Q: What does DFT (r2SCAN) give for BaSrZnAs2 [Cmc21] (with the lattice vectors of BaSrZnP2)?
A: The nearest-neighbor distance averaged over all atoms is 2.774 angstrom and the average distance from the As site to its first coordination shell is 2.932 angstrom.

Q: What does DFT (r2SCAN) give for HfOSe [P4/nmm] (with the lattice vectors of HfOS)?
A: The nearest-neighbor distance averaged over all atoms is 2.352 angstrom and the average distance from the Se site to its 13 nearest neighbors is 2.895 angstrom.

Q: What does hybrid DFT (HSE06) give for Cs2LiAgThO4 [Cm] (with the lattice vectors of Rb2LiAgThO4)?
A: The nearest-neighbor distance averaged over all atoms is 2.245 angstrom and the average distance from the Cs site to its first coordination shell is 2.876 angstrom.

Task: estimate the DFT (r2SCAN) result for YZnSi [I41md] (with the lattice vectors of LaZnSi).
Answer: nearest-neighbor distance averaged over all atoms 2.706 angstrom and average distance from the Y site to its 12 nearest neighbors 3.264 angstrom

Task: estimate the DFT (r2SCAN) result for W2AgRh [Pmm2] (with the lattice vectors of W2IrRh).
Answer: nearest-neighbor distance averaged over all atoms 2.705 angstrom and average distance from the Ag site to its 12 nearest neighbors 2.754 angstrom

Q: What does DFT (r2SCAN) give for BeCd3Se2Te2 [Pmm2] (with the lattice vectors of BeHg3Se2Te2)?
A: The nearest-neighbor distance averaged over all atoms is 2.614 angstrom and the average distance from the Cd site to its 4 nearest neighbors is 2.736 angstrom.

Q: What does DFT (PBEsol) give for BaEu4Y [P4/mmm] (with the lattice vectors of BaEu4Ca)?
A: The nearest-neighbor distance averaged over all atoms is 3.732 angstrom and the average distance from the Y site to its 12 nearest neighbors is 3.724 angstrom.

Task: estimate the DFT (r2SCAN) result for ZrAuCd2 [P4/mmm] (with the lattice vectors of ZrAuIn2).
Answer: nearest-neighbor distance averaged over all atoms 3.057 angstrom and average distance from the Cd site to its 12 nearest neighbors 3.076 angstrom

Q: What does DFT (r2SCAN) give for Ag4SrSb2 [R-3m] (on the lattice of Ag4SrAs2)?
A: The nearest-neighbor distance averaged over all atoms is 2.814 angstrom and the average distance from the Sb site to its 4 nearest neighbors is 2.741 angstrom.

Task: estimate the DFT (r2SCAN) result for Sn4S3Se [I4/mmm] (on the lattice of Pb4S3Se).
Answer: nearest-neighbor distance averaged over all atoms 2.985 angstrom and average distance from the Sn site to its 6 nearest neighbors 3.014 angstrom

Task: estimate the DFT (r2SCAN) result for Fe2Ni2Ga [R-3m] (with the lattice vectors of Fe2Ni2Al).
Answer: nearest-neighbor distance averaged over all atoms 2.448 angstrom and average distance from the Ga site to its 8 nearest neighbors 2.475 angstrom

Task: estimate the DFT (r2SCAN) result for NiAs-type MgTe [P63/mmc] (+1.5% shear strain between [1-100] and [11-20]).
Answer: nearest-neighbor distance averaged over all atoms 2.963 angstrom, smallest first-neighbour distance of magnesium 2.963 angstrom and maximum first-shell bond length around magnesium 2.986 angstrom